{"formula": "CuLaS2", "sg": "R-3m", "xc": "HSE12", "calculated band gap [eV]": 3.69}
{"formula": "Al6Pd4RuCo", "sg": "I4/mmm", "xc": "LDA+SOC", "calculated band gap [eV]": 0.00}